First-principles data

With HSE06 band edges on the r²SCAN+rVV10 line-up, we obtain for the short-circuited Ru(0001)/Pca2_1-Hf$_{0.5}$Zr$_{0.5}$O$_{2}$(111)/Ru(0001) heterostructure (6 cation planes thick, ordered alloy, hcp Ru strained to fit the film, abrupt single-domain model, polarization counted from cubic fluorite, with 1/2 O removed and 1/2 F added for each outermost cation at its top interface, polarized toward the top interface) (remark: this method missed its lab check) an electron barrier (interface that the polarization points away from) of 2.21 eV, an electron barrier (interface that the polarization points toward) of 2.31 eV, a hole barrier (interface that the polarization points away from) of 3.51 eV and a hole barrier (interface that the polarization points toward) of 3.41 eV. Calculations on a (001)-oriented SrRuO$_{3}$/P4mm-BaTiO$_{3}$/SrRuO$_{3}$ heterostructure with SrO-terminated electrodes under short-circuit boundary conditions (17 cation layers, TiO$_{2}$-terminated, -3% biaxial strain, cubic perovskite SrRuO$_{3}$ strained to match the film, abrupt interfaces, single domain) with PBEsol with a finer k-mesh on r²SCAN+rVV10 geometries (remark: the same calculation in HSE06 missed its lab check; sensitive to spin; carriers spilled into the film in r2SCAN+rVV10, so barriers and fields reflect a pinned band edge, not the interface) yield an electron barrier (interface that the polarization points away from) of 1.11 eV, an electron barrier (interface that the polarization points toward) of -0.12 eV, a hole barrier (interface that the polarization points away from) of 0.76 eV and a hole barrier (interface that the polarization points toward) of 1.99 eV. Calculations on a wurtzite-type AlN(0001) layer contacted on both sides by grounded RuAl(110) electrodes (film thickness 8 cation planes, CsCl-structured RuAl strained in-plane to match the film, atomically sharp interfaces, single-domain state) with spin-polarized r²SCAN+rVV10 on geometries relaxed without spin (remark: the same calculation in HSE06 missed its lab check; the electrode is strained by up to 6.2%; an electrode reconstructed) yield an electron barrier (interface that the polarization points away from) of 2.66 eV, an electron barrier (interface that the polarization points toward) of 3.01 eV, a hole barrier (interface that the polarization points away from) of 2.28 eV and a hole barrier (interface that the polarization points toward) of 1.93 eV. With PBEsol on r²SCAN+rVV10 geometries, we obtain for a (001)-oriented SrNbO$_{3}$/P4mm-KNbO$_{3}$/SrNbO$_{3}$ heterostructure with NbO$_{2}$-terminated electrodes under short-circuit boundary conditions (17 cation planes thick, ending in KO, cubic perovskite SrNbO3 strained to fit the film, abrupt single-domain model, polarity named as it started) (remark: the same calculation in HSE06 missed its lab check; the film lost most of its polarization as it relaxed; sensitive to the k-mesh; carriers spilled into the film in r2SCAN+rVV10, so barriers and fields reflect a pinned band edge, not the interface; rough, as the potential in the film isn't linear) an electron barrier (interface that the polarization points away from) of -0.48 eV, an electron barrier (interface that the polarization points toward) of -0.48 eV, a hole barrier (interface that the polarization points away from) of 2.00 eV and a hole barrier (interface that the polarization points toward) of 2.00 eV. Calculations on the Cu(111)/wz-Al$_{0.86}$Sc$_{0.14}$N(0001)/Cu(111) heterostructure under short-circuit conditions (thickness 8 cation planes, cation-ordered alloy (zigzag chains of the less abundant cation), fcc-Cu strained in plane to the ferroelectric, atomically sharp interfaces, monodomain) with RPBE on r²SCAN+rVV10 geometries (remark: the same calculation in HSE06 missed its lab check) yield an electron barrier (interface that the polarization points away from) of 1.82 eV, an electron barrier (interface that the polarization points toward) of 1.73 eV, a hole barrier (interface that the polarization points away from) of 1.66 eV and a hole barrier (interface that the polarization points toward) of 1.75 eV. Calculations on a TiN(110)/FE-Hf$_{0.5}$Zr$_{0.5}$O$_{2}$(001) (Pca2_1)/TiN(110) junction at zero bias (short circuit) (cation-ordered monodomain film of 8 cation layers, rocksalt TiN electrodes strained to the film lattice, sharp interfaces, P relative to cubic fluorite) with LDA on r²SCAN+rVV10 geometries (remark: the same calculation in HSE06 missed its lab check) yield an electron barrier (interface that the polarization points away from) of 1.64 eV, an electron barrier (interface that the polarization points toward) of 0.58 eV, a hole barrier (interface that the polarization points away from) of 2.31 eV and a hole barrier (interface that the polarization points toward) of 3.37 eV. Calculations on a (001)-oriented SrIrO$_{3}$/P4mm-PbTiO$_{3}$/SrIrO$_{3}$ heterostructure with SrO-terminated electrodes under short-circuit boundary conditions (thickness 17 cation planes, terminated by TiO$_{2}$, SrIrO$_{3}$ in the cubic perovskite structure strained to match the ferroelectric, abrupt junctions, single-domain state) with HSE06 band edges on the r²SCAN+rVV10 line-up (remark: this method missed its lab check; carriers spilled into the film in r2SCAN+rVV10, so barriers and fields reflect a pinned band edge, not the interface) yield an electron barrier (interface that the polarization points away from) of 1.89 eV, an electron barrier (interface that the polarization points toward) of 0.39 eV, a hole barrier (interface that the polarization points away from) of 0.95 eV and a hole barrier (interface that the polarization points toward) of 2.46 eV. Calculations on a short-circuited TiN(111)/AlN(0001)/TiN(111) capacitor with a wurtzite film and Ti-terminated electrodes (8 cation layers, mismatch taken up by straining the rock-salt TiN, abrupt interfaces, no domain walls) with TASK on r²SCAN+rVV10 geometries (remark: the same calculation in HSE06 missed its lab check; sensitive to spin) yield an electron barrier (interface that the polarization points away from) of 2.73 eV, an electron barrier (interface that the polarization points toward) of 3.25 eV, a hole barrier (interface that the polarization points away from) of 3.29 eV and a hole barrier (interface that the polarization points toward) of 2.77 eV. With PBEsol in Quantum ESPRESSO on r²SCAN+rVV10 geometries, we obtain for a short-circuited HfN(111)/Al$_{0.67}$Sc$_{0.33}$N(0001)/HfN(111) capacitor with a wurtzite film and N-terminated electrodes (ferroelectric: 8 cation layers, single domain, ordering: zigzag minority-cation chains, electrodes: rock-salt HfN strained to the ferroelectric, interfaces: abrupt) (remark: the same calculation in HSE06 missed its lab check; an electrode reconstructed) an electron barrier (interface that the polarization points away from) of 1.65 eV, an electron barrier (interface that the polarization points toward) of 0.92 eV, a hole barrier (interface that the polarization points away from) of 1.00 eV and a hole barrier (interface that the polarization points toward) of 1.73 eV. Calculations on the W(111)/wz-AlN(0001)/W(111) heterostructure under short-circuit conditions (MFM stack with abrupt interfaces, single-domain FE of 8 cation layers, BCC tungsten strained to the FE lattice) with LDA on r²SCAN+rVV10 geometries (remark: the same calculation in HSE06 missed its lab check) yield an electron barrier (interface that the polarization points away from) of 2.38 eV, an electron barrier (interface that the polarization points toward) of 2.17 eV, a hole barrier (interface that the polarization points away from) of 1.94 eV and a hole barrier (interface that the polarization points toward) of 2.14 eV. Calculations on the short-circuited Mo(111)/Pca2_1-Hf$_{0.5}$Zr$_{0.5}$O$_{2}$(001)/Mo(111) heterostructure (monodomain ferroelectric 8 cation layers thick, bcc Mo strained to be commensurate with it, ordered cation sublattice, sharp interfaces, zero of polarization at cubic fluorite) with PBEsol with a finer k-mesh on r²SCAN+rVV10 geometries (remark: the same calculation in HSE06 missed its lab check; the electrode is strained by up to 6.3%; an electrode reconstructed) yield an electron barrier (interface that the polarization points away from) of 1.19 eV, an electron barrier (interface that the polarization points toward) of 1.89 eV, a hole barrier (interface that the polarization points away from) of 2.87 eV and a hole barrier (interface that the polarization points toward) of 2.17 eV. With PBEsol on r²SCAN+rVV10 geometries, we obtain for a wurtzite-structured Al$_{0.86}$Sc$_{0.14}$N(0001) thin film with ruthenium (0001) top and bottom electrodes shorted together (abrupt-interface single-domain model, film of 8 cation layers, zigzag-chain ordering of the minority cation, hcp Ru coherently strained to the film) (remark: the same calculation in HSE06 missed its lab check) an electron barrier (interface that the polarization points away from) of 1.60 eV, an electron barrier (interface that the polarization points toward) of 1.92 eV, a hole barrier (interface that the polarization points away from) of 1.78 eV and a hole barrier (interface that the polarization points toward) of 1.47 eV. Calculations on (001)-oriented m-HfO$_{2}$ (P21/c) between two molybdenum (110) electrodes shorted to each other (8 cation planes thick, clamped to the polar phase's lattice, twofold axis a along the polar phase's long axis, bcc Mo strained to fit the film, abrupt single-domain model) with TASK on r²SCAN+rVV10 geometries (remark: the same calculation in HSE06 missed its lab check) yield an electron barrier (mean of both interfaces) of 1.75 eV and a hole barrier (mean of both interfaces) of 3.73 eV. With PBEsol on r²SCAN+rVV10 geometries, we obtain for the short-circuited W(110)/Pca2_1-Hf$_{0.5}$Zr$_{0.5}$O$_{2}$(001)/W(110) heterostructure (8 cation planes thick, ordered alloy, bcc W strained to fit the film, abrupt single-domain model, polarization counted from cubic fluorite, with W in place of all the outermost cations and 1 O added for each outermost cation at its top interface, polarized away from the top interface) (remark: the same calculation in HSE06 missed its lab check; the film became distorted at an interface) an electron barrier (interface that the polarization points away from) of 1.98 eV, an electron barrier (interface that the polarization points toward) of 1.72 eV, a hole barrier (interface that the polarization points away from) of 2.10 eV and a hole barrier (interface that the polarization points toward) of 2.36 eV. With r²SCAN+rVV10, we obtain for a shorted capacitor of tetragonal (P4mm) PbTiO3 (001) between Al(001) electrodes (17 cation planes thick, ending in PbO, fcc Al strained to fit the film, abrupt single-domain model) (remark: the same calculation in HSE06 missed its lab check; sensitive to the k-mesh; a band edge is near the Fermi level in r2SCAN+rVV10, so carriers may spill into the film) an electron barrier (interface that the polarization points away from) of 0.53 eV, an electron barrier (interface that the polarization points toward) of 0.14 eV, a hole barrier (interface that the polarization points away from) of 1.50 eV and a hole barrier (interface that the polarization points toward) of 1.90 eV. Calculations on the Cu(111)/wz-Al$_{0.67}$Sc$_{0.33}$N(0001)/Cu(111) heterostructure under short-circuit conditions (thickness 8 cation planes, cation-ordered alloy (zigzag chains of the less abundant cation), fcc-Cu strained in plane to the ferroelectric, atomically sharp interfaces, monodomain) with RPBE on r²SCAN+rVV10 geometries (remark: the same calculation in HSE06 missed its lab check) yield an electron barrier (interface that the polarization points away from) of 1.46 eV, an electron barrier (interface that the polarization points toward) of 1.20 eV, a hole barrier (interface that the polarization points away from) of 1.44 eV and a hole barrier (interface that the polarization points toward) of 1.70 eV.